Computed values

[r2SCAN+rVV10] NiMnS2 [Pmc21]: calculated density = 3.97 g/cm3, energy relative to the most stable decomposition products = 86 meV atom⁻¹, energy of cohesion = 4.35 eV per atom